DFT results

crystal, system, theory, remark, mean energy Ed − Ev of the Zr-derived d level within the conduction band [eV], energy above the valence band edge of the bottom of the conduction-band Zr d level [eV], upper limit of the conduction-band Zr d level above the valence band maximum (VBM) [eV], occupied fraction of the conduction-band zirconium d level [%], Zr-projected weight of the Zr d resonance in the conduction band [%]
InGaZnO4 (R3m) with Zr on 6.25% of the Zn sites (7.7×10²⁰ cm⁻³), "crystal with Ga and Zn in separate layers, periodic array of neutral dopants, at the undoped r2SCAN lattice, no spin-orbit coupling", LAK on r2SCAN geometries, not checked against measurements, 4.82, 4.65, 5.04, 0.0, 58